Computed values

clean Cu(100), surface Cu atom (bonded to H and 8 Cu; level with the adsorbate-free surface's top heavy atom; one of 3 alike) beside reacted HCl (split into Cl (on Cu) and H (on Cu)), areal coverage of 0.99 per square nanometer; r2SCAN ΔSCF on r2SCAN+rVV10 geometries (remark: other products may be lower); BE(Cu 2p3/2) relative to the Fermi edge with single-line experimental calibration: 932.60 eV; XPS chemical shift of Cu 2p3/2 from the substrate component: -0.21 eV; ΔBE_initial(Cu 2p3/2) vs. substrate peak: -0.44 eV; final-state contribution to the Cu 2p3/2 core-level shift relative to the substrate peak: 0.23 eV